Calculated properties

crystal, symmetry, system, method, remark, result
Nb2TiMo3, "Cmm2, No. 35", -, PBEsol+DMFT, -, largest lasting moment of a d shell in the paramagnet 0.239 μB; largest instantaneous moment of a d shell 1.758 μB; mass enhancement of the quasiparticles 1.148
ScNi4Au, "F-43m, No. 216", +1.2% uniaxial strain along [111], r²SCAN, without LO-TO splitting, top optical phonon 356 cm⁻¹
Ta4TeSe7, "P3m1, No. 156", -, r2SCAN+D3(BJ), -, volume 22.8 Å³ per atom
CuPt3Cd8, "Pm-3m, No. 221", -, r2SCAN-L, -, volume 21.9 Å³ per atom
Na2Ca2PAs, P4mm, -, GGA-PBEsol, -, energy of formation -0.72 eV per atom
Cr3WSb8, "P422, No. 89", -, r²SCAN, -, density of states within about 0.4 eV of the Fermi level 0.509 states/eV per atom; spin polarisation near the Fermi level 24.24 %; highest zone-centre vibration of the computed cell 201.0 cm⁻¹; largest spin moment on one atom 3.883 μB; energy of mixing from CrSb2 and WSb2 in the I4/mcm structure -29.71 meV/atom
TlIn3P2Bi2, C2, -, HSE, -, energy of mixing from In2PBi and Tl2PBi in the I-42d structure 2.287 meV/atom
AgAlGeSe2S2, "C2, No. 5", -, WC, -, energy of mixing from AgAlGeSe4 and AgAlGeS4 in the I-4 structure 1.639 meV/atom
Cd4Zn3S6Se, R3m, +0.5% biaxial strain in the (0001) plane, Stillinger-Weber (force field), -, volume 23.1 Å³ per atom
Al7P2As2Sb3, I-4m2, -, PET-MAD-S 1.6 (machine-learned potential), -, elastic constant C44 46.38 GPa; Poisson's ratio (Hill average) 0.262; Vickers hardness (empirical estimate) 5.340 GPa; longitudinal speed of sound in a polycrystal 5.474 km/s; transverse speed of sound in a polycrystal 3.111 km/s; elastic Debye temperature 352.8 K
Cu2GeTe3, "Imm2, No. 44", -1.5% uniaxial strain along [001], PET-OMat-S (machine-learned potential), without LO-TO splitting, top optical phonon 208 cm⁻¹
Cs2Ga2As2O, "C2/m, No. 12", -, PBEsol+D3, -, mean electron mass 0.27 electron masses